Calculated properties

* uncovered, distorted (100) face of TaN in its cubic phase, C atom (bonded to 2 H and C, and to Ta of the surface; one of 2 alike) of intact adsorbed C2H4, 0.65 nm⁻² coverage: RPBE ΔSCF on r2SCAN+rVV10 geometries (remark: not checked against measurements; the thin slab distorts; the surface is metastable, as it has a lower form; the slab is probably too thin, so it may be 0.4 eV off) core-level C 1s binding-energy shift (relative to C bonded to 2 H and C in gaseous C2H4, after adding the adsorbate-free surface's work function) -4.41 eV
* α-Ga2O3 (R-3c) with 1.04 % of the O atoms substituted by F, i.e. 6.5×10²⁰ F per cm³, periodically repeated neutral dopants, lattice constants fixed at the undoped r2SCAN values, no SOC: LAK on r2SCAN geometries (remark: the same calculation in HSE06 missed its lab check) calculated change in the band gap (undoped host with as many electrons in jellium) -0.006 eV, optical effective mass (undoped host with as many electrons in jellium) 0.376 m_e, unscreened plasma energy (undoped host with as many electrons in jellium) 1.54 eV
* an O vacancy with added S near the interface of amorphous HfO2 on amorphous In2O3, 0.6 Å into the amorphous In2O3 from interface 1: HISS (remark: one site in one model; a metastable level in HSE06; includes a wider rearrangement of the stack; its depth differs with its charge; the same calculation in HSE06 missed its lab check) transition level above valence band of amorphous In2O3 (+1/0) 1.47 eV
* cubic Ir (space group Fm-3m), (111) cleavage with Pd replacing Ir atoms at the fracture plane, Γ_Pd = 3.91 nm⁻² (1 per 4 primitive 2D cells), cell charge q = 0, cleavage between atomic planes spaced by 2.22 Å, pre-cleavage state with Pd in the host: r²SCAN Bader charge of Pd 0.07 e, shortest Pd-Ir distance 2.718 Å, expansion normal to the sheet 0.03 Å
* wurtzite BeO (space group P63mc), vacancy of O, net spin 1 μB at charge +1 and 0 μB at charge 0: HISS (remark: such values missed their lab check) relaxation energy (charge +1, from the geometry of charge 0) 1.96 eV, Huang Rhys factor (charge +1, from the geometry of charge 0) 24, effective phonon energy (charge +1, along the +1/0 configuration coordinate) 76 meV, relaxation energy (charge 0, from the geometry of charge +1) 1.89 eV, Huang Rhys factor (charge 0, from the geometry of charge +1) 21, effective phonon energy (charge 0, along the +1/0 configuration coordinate) 82 meV
* In-Zn-O in the amorphous phase (In:Zn at. ratio 5:1), In atom (neighbours O at 2.15, 2.18, 2.19 and 2.19 Å; H at 1.84 Å; nearest metal Zn at 2.86 Å; 1.84 Å from the defect) at an O vacancy holding one H (charge -1; as H on metal; the missing O was bonded to 4 In; nearest metals In at 1.7 Å, In at 2.4 Å, In at 2.4 Å, In at 2.8 Å and Zn at 3.4 Å): LAK ΔSCF on r2SCAN geometries (remark: not checked against measurements; a learned potential made the glass; metals trap two of the electrons, and in HSE06 such forms are almost never as stable as charge +1; without the cell's charged background, about 0.2 eV higher per unit of positive charge) core-level In 3d binding-energy shift (relative to its element's mean in the defect-free film) -0.18 eV
* formation of TiF3(OP(O)(OH)2) and NH3 from H3PO4 and TiF3(NH2) in water, pure water as a continuum only, non-dissociated solutes at 1 mol/L: r2SCAN-D4/SMD//B3LYP-D4 (remark: checked against only a few measurements) Gibbs energy of reaction at 25 °C -46.7 kJ/mol
* Ga-Zn-O in the amorphous phase (Ga:Zn at. ratio 1:1), Zn atom (bonded to 4 O at 1.94 to 2.05 Å), non-defective cell, melt-quench realization 5: r2SCAN with semicore states (remark: such values missed their lab check; a learned potential made the glass) quadrupole coupling C_Q of ⁶⁷Zn -7.8 MHz
* amorphous In-Ga-Zn oxide (In:Ga:Zn = 3:1:2), Ga atom (bonded to 4 O; 3.88 Å from the defect) at an O vacancy (charge 0; the missing O was bonded to 4 In; nearest metals In at 2.0 Å, In at 2.1 Å, In at 2.2 Å, In at 2.6 Å and Ga at 3.5 Å): r²SCAN (remark: not checked against measurements; a learned potential made the glass; includes a lasting rearrangement of the glass; with the core hole its sign may differ) initial-state Ga 1s binding-energy shift (relative to its element's mean in the defect-free film) -0.14 eV, initial-state Ga 1s binding-energy shift (relative to the same atom without the defect) 0.06 eV
* w-AlN, Vac_Al–Si_Al complex, charge +1, C1 symmetry, local vibrational mode: the only one, mainly a stretch of N-Si: HSE06 at r2SCAN's lattice (remark: the ground state's spin is unsure; may lie within the host's longitudinal optical band) harmonic wavenumber 939 cm-1
* sixfold-coordinated site on ScF3(100), reaction ScI* + 2 F* → Sc vacancy + ScF2I(g) at a top Sc atom (originally bonded to 6 F), 1.62 nm² surface cell: ωB97M-V//r2SCAN+rVV10 (remark: not checked against measurements; includes a rearrangement of the surface; the vacancy's form may be peculiar to r2SCAN+rVV10) desorption energy of the etch product 4.82 eV
* amorphous Si3N4 with 4.3 NH2 and 4.3 NH per nm², those unreacted N-H bonds that were held in place (6 per cell) around the step N-H* + SiMe3(NMe2) → N-SiMe3* + HNMe2, 1.2 nm² cell: finite-field PBEsol (remark: not checked against measurements; one small patch, and a learned potential made the glass; each bond is taken as a local mode) summed infrared intensity of their stretches (before the step, field normal to the surface) 95 km/mol
* amorphous In-Ga-Zn oxide (In:Ga:Zn = 1:2:1), O atom (bonded to 2 Ga and 2 Zn; 2.81 Å from the defect) at interstitial H (charge +1; as a hydroxyl; nearest metals Zn at 2.2 Å, Zn at 2.6 Å, Ga at 2.7 Å, Ga at 2.8 Å and In at 2.9 Å): LAK on r2SCAN geometries (remark: such values missed their lab check; a learned potential made the glass) quadrupole coupling C_Q of ¹⁷O -2.47 MHz
* Li atom dissolved interstitially in amorphous Ru50Zr50, inserted into the largest voids, then relaxed, average over sites: PBEsol on r2SCAN geometries (remark: not checked against measurements; a learned potential made the glass) solution energy (against bulk Li) 0.47 eV, solution energy at the easiest hop's saddle (against bulk Li) 1.35 eV
* gaseous FeCpEt(CO)2, name: dicarbonyl(cyclopentadienyl)(ethyl)iron: B2GP-PLYP-D3(BJ)//ωB97X-D3(BJ) (remark: not checked against measurements; the double hybrid and the other functionals disagree; spin-contaminated) adiabatic electron affinity -0.44 eV
* free-standing HfO2 slab (parent phase: monoclinic P21/c, orientation: (001), cation layers: 6), 2×1, no adsorbates, 2 Sc_Hf + 1 V_O / 53 Å², dopants in the outermost cation layer: r2SCAN+rVV10 (remark: not checked against measurements) solution energy (taking up bixbyite Sc2O3 and giving off monoclinic HfO2) -0.166 eV per Sc, change on doping in the vacuum-level step (face near the dopants minus far face) -0.26 eV
* free-standing (101) slab of tetragonal (P42/nmc) Hf0.5Zr0.5O2 with 6 cation layers, indexed on a 3.6 × 3.6 × 5.2 Å cell, Hf and Zr in alternate planes, with 2 H2O taken up on each face, doped with 2 Gd for Hf and 1 O vacancy per 45 Å² cell, dopants in the middle layers: r2SCAN+rVV10 (remark: not checked against measurements) solution energy (taking up bixbyite Gd2O3 and giving off monoclinic HfO2) -0.311 eV per Gd
* reaction Rh(C2H4)2(acac)(g) + 7/2 N2H4(g) → Rh(s) + 7 HCN(g) + 2 CO(g) + 11 H2(g), acac: acetylacetonate: optB88-vdW//rev-vdW-DF2 (remark: this method missed its lab check, putting depositions too far uphill) electronic reaction energy 10.51 eV, reaction free energy with each gas at 1 bar (200 °C) -2.64 eV, reaction free energy with each gas at 1 bar (300 °C) -4.77 eV, reaction free energy with each gas at 1 bar (400 °C) -6.92 eV
* slab model of the orthorhombic Pca21 HfO2 (111) surface (free-standing, 6 cation layers), P ∥ c, 1 OH⁻ (positive face) and 1 H⁺ (negative face) per 45 Å² cell, with 2 Gd in place of Hf and 1 missing O, dopants in the −P face's outermost cation layer: r2SCAN on r2SCAN+rVV10 geometries (remark: not checked against measurements; includes a lasting rearrangement of the host; sensitive to the arrangement of H) change on doping in the vacuum-level step (polarization's positive face minus polarization's negative face) 1.00 eV
* gaseous HfCp2Me2, name: bis(cyclopentadienyl)dimethylhafnium: binary-encounter-Bethe (BEB) theory on G0W0 levels//ωB97X-D3(BJ) (remark: not checked against measurements) peak total electron-impact ionization cross section 36.4 Å², electron energy at the peak of the ionization cross section 69 eV
* hexagonal Al3Ir (space group P63/mmc), free-standing wire, 1.35 nm across and running along [2-1-10],, periodic Al30Ir10 cell of 40 atoms, current parallel to the wire, at 300 K: r²SCAN (remark: not checked against measurements) ballistic conductance (Fermi level shifted by -0.2 eV) 9.08 G₀, ballistic conductance (Fermi level shifted by -0.1 eV) 9.19 G₀, ballistic conductance (Fermi level shifted by +0.1 eV) 6.76 G₀, ballistic conductance (Fermi level shifted by +0.2 eV) 7.06 G₀
* one extra Sn atom in organosilicate glass (SiCOH) with a 1:1 methyl:Si ratio, averaged over the lowest-energy site in each cell: DD-PBE0 on r2SCAN geometries (remark: not checked against measurements; the glass is a bond-switching model) transition level above valence band (+2/+1) 3.77 eV, transition level above valence band (+1/0) 4.67 eV
* In-Zn-O in the amorphous phase (In:Zn at. ratio 2:1), O atom (bonded to 4 Zn; 3.75 Å from the defect) at interstitial H (charge -1; as a hydroxyl; nearest metals Zn at 2.4 Å, In at 2.8 Å, In at 2.9 Å, In at 3.0 Å and In at 3.1 Å): r²SCAN (remark: not checked against measurements; a learned potential made the glass; metals trap two of the electrons, and in HSE06 such forms are almost never as stable as charge +1; without the cell's charged background, about 0.2 eV higher per unit of positive charge; with the core hole its sign may differ) initial-state O 1s binding-energy shift (relative to its element's mean in the defect-free film) 0.14 eV, initial-state O 1s binding-energy shift (relative to the same atom without the defect) 0.16 eV
* alpha-Ge, B_Ge–As_Ge complex, at the measured lattice, charge 0, C3v symmetry, atom: the defect's B, with 3 Ge and 1 As as neighbours: r²SCAN single-atom (Einstein) wavenumber (stiffest axis, with all other atoms held) 521 cm-1, single-atom (Einstein) wavenumber (middle axis, with all other atoms held) 520 cm-1, single-atom (Einstein) wavenumber (softest axis, with all other atoms held) 453 cm-1